Calculated properties

Formula; Symmetry; System; Functional; Result
monoclinic CrPtPdNi; #10; (010) biaxial strain, ε = -1.6%; SevenNet-l3i5 (machine-learned potential); "E(ε) − E(0) 6.542 meV per atom; average in-plane normal stress (+ tensile, − compressive) -4.774 GPa"
hexagonal CaAuAs; #187; under uniaxial strain of +2.4% in the [1-100] direction; MACE-MPA-0 (machine-learned potential); "E(ε) − E(0) 3.444 meV per atom; stress along the uniaxial loading direction (positive for tension) 1.945 GPa"